Simulation summary

orthorhombic ordered Cs₀.₅Na₀.₅AuF₄ (Imm2) by PBEsol => minimum optical phonon frequency ω_min at the Γ point (imaginary modes negative) -70.55 cm-1, average electronic part of the relative permittivity 2.545, static refractive index n(0) averaged over directions 1.595